Formula & Functional & Remark & Result \\
\hline
CoCl$_2$ + Br channel of gas-phase CoCl$_2$Br dissociation & r²SCAN-D4//ωB97X-D3(BJ) & not checked against measurements & BDE(0 K) 2.03 eV \\
exchange reaction TaF$_5$(g) + AlI$_3$(g) → TaF$_4$I(g) + AlFI$_2$(g) & r²SCAN-D4//ωB97X-D3(BJ) & not checked against measurements & Δ$_r$H(298 K) 13.5 kJ mol⁻¹ \\